Calculations on KIrS2 in R-3m with r²SCAN yield a formation energy of -0.89 eV per atom.
Calculations on Rb₂AuI in Fm3̄m, #225 with r²SCAN yield a formation energy of -1.05 eV per atom.
With r2SCAN+D3(BJ), we obtain for IrO2 in P42/mnm a formation energy of -0.95 eV per atom. As measured, it has a formation enthalpy of -241.5 kJ/mol (298 K).
Calculations on V₃B₄ in Immm, #71 with RPA@r2SCAN yield a formation energy of -0.80 eV per atom. As measured, V3B4 (Immm) has a formation enthalpy of -486.6 kJ/mol (298 K).